First-principles data

formula & system & functional & N(2p) character of the hole left by vertical ionisation [%] & H(1s) character of the hole left by vertical ionisation [%] & C(2p) character of the hole left by vertical ionisation [%] & rms radius of the hole orbital for vertical ionization [Å] \\
\hline
gaseous Ta(NtBu)(NEtMe)3 & name: (tert-butylimido)tris(ethylmethylamido)tantalum (TBTEMT) & ωB97M-V//ωB97X-D3(BJ) & 75 & 15 & 4 & 2.2 \\